Calculated properties

[transition-state theory on rev-vdW-DF2//r²SCAN+rVV10 (no better than guessing on published processes)] clean Pt(111) vs. amorphous SiO2 with 4.1 OH/nm², initial uptake of bis(cyclopentadienyl)dihydridomolybdenum with no inhibitor, precursor partial pressure 10 Pa (remark: this method missed its lab check on sticking probabilities; first steps on ideal surfaces, not a film's selectivity; one patch of a glass that a learned potential made; the slab has a lower form; this approach missed its lab check on selectivity; uptake on Pt(111) may be too high; uptake on SiO2 may be too high): log10 of the uptake rate on Pt(111) over that on SiO2 (350 °C) = 6.5